DFT results

HISS run on a Si vacancy near the interface of SiO2 on the polar faces of 4H-SiC, 0.7 Å into the 4H-SiC from interface 1, the Si face, (0001), of 4H-SiC against SiO2, at a site bonded to 3 C + 1 O (remark: one site in one model; a metastable level in HSE06; the defect moves or rebonds away from this site; includes a wider rearrangement of the stack; its rebonding leaves an atom further out short of a bond; a broken-symmetry spin state; the same calculation in HSE06 missed its lab check) finished: (0/-1) charge transition level above the VBM of 4H-SiC = 2.48 eV